Computed values

Task: estimate the PBEsol result for Ta_6 on Si(111) terminated with 1 ML CH₃, counted as one CH₃ per top Si atom (most stable configuration found, no reaction with the surface) (remark: the same calculation in r2SCAN+rVV10 missed its lab check).
Answer: energy per atom relative to the bulk metal 3.27 eV and per-atom atomization energy of the supported cluster, to free atoms and the bare surface 5.67 eV